When Ca3 Mn1 Ni1 O6 in No. 167 is calculated with DFT-r2SCAN (remark: not the ground state), the lattice constant a is 9.104 Å and the lattice constant c is 10.49 Å. In the lab, it shows a = 9.096, c = 10.567 Å (K4CdCl6 type).
When the F3 In1 Mn1(010) surface in No. 40 (d_slab = 13.5 Å) is calculated with DFT-PBEsol (remark: not the ground state), the surface energy is 0.11 J/m².
We ran DFT (LDA) on the Ge2 Pd2 U1(100) surface in No. 139 (d_slab = 8.2 Å) (remark: not the ground state; doubtful: it includes the strain energy of another functional's geometry) and found that its surface energy is 1.79 J/m².
We ran DFT-r2SCAN on Fe2 Pd1 Rh1 in No. 123 and found that its density of states within about 0.4 eV of the Fermi level is 0.554 states/eV per atom and its largest spin moment on one atom is 3.177 μB.